crystal & system & functional & remark & result \\
\hline
low-density amorphous InGaZnO$_{4}$ (4.75 g/cm³) & In atom (bonded to 5 O; 2.76 Å from the defect) at interstitial H (charge -1; as a hydroxyl; nearest metals Zn at 2.3 Å, Ga at 2.3 Å, In at 2.6 Å, In at 2.8 Å and In at 2.8 Å) & r²SCAN & such values missed their lab check, which had only other elements; a learned potential made the glass; it may ionize in a larger cell; metals trap two of the electrons, and in HSE06 such forms are almost never as stable as charge +1; includes a lasting rearrangement of the glass & ¹¹⁵In quadrupolar coupling constant C_Q 223 MHz; electric-field-gradient (EFG) asymmetry η 0.57 \\
amorphous In-Ga oxide (In:Ga = 3:1) & In atom (bonded to 6 O; 2.76 Å from the defect) at interstitial H (charge -1; as a hydroxyl; nearest metals In at 2.6 Å, In at 2.8 Å, In at 2.8 Å, In at 2.9 Å and Ga at 3.0 Å) & HSE06 on r²SCAN geometries & such values missed their lab check, which had only other elements; a learned potential made the glass; the structure isn't a minimum in HSE06; it may ionize in a larger cell; metals trap two of the electrons, and in HSE06 such forms are almost never as stable as charge +1; includes a lasting rearrangement of the glass & ¹¹⁵In quadrupolar coupling constant C_Q -165 MHz \\
amorphous oxide of In and Ga in the atomic ratio 1:2 & In atom (bonded to 5 O; 2.18 Å from the defect) at an O vacancy (charge +2; the missing O was bonded to 4 In; nearest metals In at 2.0 Å, In at 2.2 Å, In at 2.5 Å, Ga at 3.2 Å and In at 3.5 Å) & LAK on r²SCAN geometries & such values missed their lab check, which had only other elements; a learned potential made the glass; includes a lasting rearrangement of the glass & ¹¹⁵In quadrupolar coupling constant C_Q -301 MHz \\